Calculated properties

[transition-state theory on ωB97M-V//r2SCAN+rVV10] a-SiO₂ with an OH site density of 4.1 sites/nm², reaction O-H* + Ru(EtCp)2 → O-Ru(EtCp)* + EtCpH (Ru(EtCp)2 = bis(ethylcyclopentadienyl)ruthenium) at a full inhibitor layer of 2,2,6,6-tetramethyl-3,5-heptanedione (enol) (bound by Hthd + OH* → C11H19O2* + H2O; 1.4 per nm²), less one molecule per cell,, 1.45 nm² cell, gas at 10 Pa (remark: not checked against measurements; one patch of a glass that a learned potential made; the product can fall back, so it assumes a further step that takes 1 s; the slab has a lower form; with estimated vibrations): log10 of the net rate per site in s⁻¹, ignoring competing reactions (150 °C) = -12.4, log10 of the net rate per site in s⁻¹, ignoring competing reactions (250 °C) = -12.8, log10 of the net rate per site in s⁻¹, ignoring competing reactions (350 °C) = -12.6
[transition-state theory on rev-vdW-DF2//r2SCAN+rVV10] a-Al₂O₃ with an OH site density of 7.2 sites/nm², reaction [C5H7O2]* + Ru(tmm)(CO)3 → [C5H7O2]Ru(tmm)(CO)2* + CO (Ru(tmm)(CO)3 = tricarbonyl(trimethylenemethane)ruthenium) at a full inhibitor layer of acetylacetone (enol) (bound by Hacac + OH* → C5H7O2* + H2O; 3.6 per nm²), 1.11 nm² cell, gas at 10 Pa (remark: not checked against measurements; an unconfirmed saddle; one patch of a glass that a learned potential made; the slab has a lower form; with estimated vibrations): log10 of the net rate per site in s⁻¹, ignoring competing reactions (150 °C) = -17.5, log10 of the net rate per site in s⁻¹, ignoring competing reactions (250 °C) = -14.5, log10 of the net rate per site in s⁻¹, ignoring competing reactions (350 °C) = -12.4
[transition-state theory on r2SCAN+rVV10] bare W(110), reaction [S]* + Hf(MeCp)2Me(OMe) → Me* + [S]Hf(MeCp)2(OMe)* (Hf(MeCp)2Me(OMe) = methoxo(methyl)bis(methylcyclopentadienyl)hafnium) at a full inhibitor layer of butanethiol (bound by BuSH → C4H9* + S* + ½ H2; 2.7 per nm²), 1.48 nm² cell, gas at 10 Pa (remark: not checked against measurements; from a constrained structure, not a true saddle; the product can fall back, so it assumes a further step that takes 1 s; with estimated vibrations): log10 of the net rate per site in s⁻¹, ignoring competing reactions (150 °C) = -22.5, log10 of the net rate per site in s⁻¹, ignoring competing reactions (250 °C) = -21.6, log10 of the net rate per site in s⁻¹, ignoring competing reactions (350 °C) = -20.8
[transition-state theory on rev-vdW-DF2//r2SCAN+rVV10] Ru(0001) (clean surface), reaction HfCpCl3 → C5H4Cl3Hf* + H* (by C-H scission; HfCpCl3 = trichloro(cyclopentadienyl)hafnium) at a full inhibitor layer of butanethiol (bound by BuSH → C4H9S* + ½ H2; 5.7 per nm²), 1.57 nm² cell, gas at 10 Pa (remark: not checked against measurements; from a constrained structure, not a true saddle; the final products' energy is unknown; the inhibitors move aside, over an unknown barrier; with estimated vibrations): log10 of the net rate per site in s⁻¹, ignoring competing reactions (150 °C) = -64.1, log10 of the net rate per site in s⁻¹, ignoring competing reactions (250 °C) = -52.2, log10 of the net rate per site in s⁻¹, ignoring competing reactions (350 °C) = -44.1
[transition-state theory on rev-vdW-DF2//r2SCAN+rVV10] a-Si₃N₄ with 4.3 NH₂/nm² and 4.3 NH/nm², reaction N-H* + Si2Cl6 → N-Si(SiCl3)Cl2* + HCl, 1.16 nm² cell, gas at 10 Pa (remark: this method missed its lab check on sticking probabilities; includes a surface proton's move; its edge-sharing tetrahedra may be unusually reactive; one patch of a glass that a learned potential made; the adsorbed by-product has given its proton to another atom; the slab has a lower form): log10 of the net rate per site in s⁻¹, ignoring competing reactions (150 °C) = 2.7, log10 of the net rate per site in s⁻¹, ignoring competing reactions (250 °C) = 1.7, log10 of the net rate per site in s⁻¹, ignoring competing reactions (350 °C) = 1.0, log10 of the net rate per site in s⁻¹, ignoring competing reactions (450 °C) = 0.5
[transition-state theory on optB88-vdW//r2SCAN+rVV10] amorphous HfO2 with 6.7 OH per nm², reaction [C5H7O2]* + HfCp(NMe2)3 → NMe2* + [C5H7O2]Hf(C5H5)(NMe2)2* (HfCp(NMe2)3 = (cyclopentadienyl)tris(dimethylamido)hafnium) at a full inhibitor layer of acetylacetone (enol) (bound by Hacac + OH* → C5H7O2* + H2O; 3.3 per nm²), less one molecule per cell,, 1.19 nm² cell, gas at 10 Pa (remark: not checked against measurements; a higher saddle may lie on the way; from a constrained structure, not a true saddle; one patch of a glass that a learned potential made; other bonds change too; with estimated vibrations): log10 of the net rate per site in s⁻¹, ignoring competing reactions (150 °C) = -25.1, log10 of the net rate per site in s⁻¹, ignoring competing reactions (250 °C) = -21.2, log10 of the net rate per site in s⁻¹, ignoring competing reactions (350 °C) = -18.6
[transition-state theory on rev-vdW-DF2//r2SCAN+rVV10] Cu(111) (clean surface), reaction Hf(NMe2)4 → C8H23HfN4* + H* (by C-H scission; Hf(NMe2)4 = tetrakis(dimethylamido)hafnium) at a full inhibitor layer of methanesulfonic acid (bound by MeSO3H → CH3SO3* + ½ H2; 5.4 per nm²), less one molecule per cell,, 1.48 nm² cell, gas at 10 Pa (remark: not checked against measurements; an unconfirmed saddle; assumes that the H is carried off; the inhibitors move aside, over an unknown barrier; the reference layer relaxed to a lower form; with estimated vibrations): log10 of the net rate per site in s⁻¹, ignoring competing reactions (150 °C) = 1.5, log10 of the net rate per site in s⁻¹, ignoring competing reactions (250 °C) = 0.2, log10 of the net rate per site in s⁻¹, ignoring competing reactions (350 °C) = -0.7
[transition-state theory on optB88-vdW//r2SCAN+rVV10] clean (100) surface of TiN, reaction MoCl5 → MoCl4* + Cl* at a full inhibitor layer of benzotriazole (bound by benzotriazole → C6H4N3* + ½ H2; 5.0 per nm²), 1.78 nm² cell, gas at 10 Pa (remark: not checked against measurements; from a constrained structure, not a true saddle; its electronic state is in doubt; the adsorbed precursor is ionized, so this holds only at about one per cell; the final products' energy is unknown; with estimated vibrations): log10 of the net rate per site in s⁻¹, ignoring competing reactions (250 °C) = -38.7, log10 of the net rate per site in s⁻¹, ignoring competing reactions (400 °C) = -30.6, log10 of the net rate per site in s⁻¹, ignoring competing reactions (550 °C) = -25.4